[r²SCAN+rVV10] In3AlGa2P6 (space group Cm): InGaP2–InAlP2 mixing energy (Cm endmembers as reference) = 0.245 meV per atom
[r²SCAN+rVV10] In3Al2GaP6 (space group Cm): InGaP2–InAlP2 mixing energy (Cm endmembers as reference) = 0.580 meV per atom